hexagonal ordered W₀.₂₅Mo₀.₇₅Se₂ (101̄6) surface (P6̄m2, hexagonal) by r2SCAN+rVV10 (remark: may be polar) -> γ_surf 1.19 J/m2
tetragonal Pd₄₀Mg₈Sb₇P (001) surface (I4/mmm, tetragonal) by r²SCAN -> γ_surf 1.38 J/m2
orthorhombic Ga₃ZnZr₃ (131) surface (Cmcm, orthorhombic) by r²SCAN -> γ_surf 1.77 J/m2
La5Mn5O16 (P1), (101) surface by r²SCAN -> γ_surf 1.26 J/m2
orthorhombic AlGaFe (111) surface (Pmmm, orthorhombic) by r²SCAN -> γ_surf 1.57 J/m2
cubic Mg₁₆S₁₅I (211) surface (I4̄3m, cubic) by r²SCAN -> γ_surf 0.66 J/m2
cubic Al₆Mg₄O₁₂Te (321) surface (I4̄3m, cubic) by r²SCAN (remark: may be polar) -> γ_surf 1.63 J/m2
tetragonal SnZn₂S₄ (101) surface (I4̄2m, tetragonal) by r²SCAN -> γ_surf 0.38 J/m2
rhombohedral Ni₈YLi₃ (101̄1) surface (R3m, rhombohedral) by r²SCAN -> γ_surf 1.73 J/m2
Mn3Pt (P63/mmc), (0001) surface by r²SCAN -> γ_surf 1.62 J/m2
CuMg5O6 (C2/m), (131) surface by r2SCAN+U+rVV10 -> γ_surf 1.21 J/m2
orthorhombic Ir₃Y₂Si₅ (101) surface (Ibam, orthorhombic) by LDA -> γ_surf 1.72 J/m2
Ge2SiSe6 (C2/c), (131) surface by r2SCAN+rVV10 (remark: perhaps lowered by a distortion) -> γ_surf 0.43 J/m2
tetragonal Ta₅Ba₂O₉ (201) surface (P4/mmm, tetragonal) by r²SCAN -> γ_surf 1.54 J/m2
monoclinic In₃SbTe₃ (311̄) surface (Cm, monoclinic) by r2SCAN+rVV10 -> γ_surf 0.42 J/m2
rhombohedral Pd₃S₈ (213̄1) surface (R3̄, rhombohedral) by r²SCAN -> γ_surf 0.39 J/m2